DFT results

r²SCAN+rVV10 predicts that the etch step (*O)2SiF(OH) + HF(g) + NH3(g) → (*O)2SiF2 + H2O(g) + NH3(g) (HF replacing OH, with NH3 as the proton's relay) on low-quartz SiO2 (0001) surface covered with geminal silanols at 9.7 OH groups per nm² (1.44 nm² supercell) (remark: this method missed its lab check on barriers; a higher saddle may lie on the way; a lower adsorbed state, with the proton already passed, may exist; a proton is already shared or passed in the adsorbed state; the saddle covers only a later part of the step; the saddle may be that of another motion) has a forward barrier from the adsorbed state of 0.65 eV and an overall activation energy (maximum energy rise from any state to any later state, desorption included) of 1.46 eV. RPBE on r²SCAN geometries predicts that a recoiling C atom in SiC (F-43m) (bonded to 4 Si, 184-atom cell at 0 K, kicked along [0.17 -1 0.01], 48° from pointing at a bonded neighbour, on a line that passes 0.7 Å from the C atom 4.3 Å ahead, one trajectory after a recoil of 20.6 eV) (remark: not checked against measurements) has a stored defect energy after relaxation of 10.72 eV.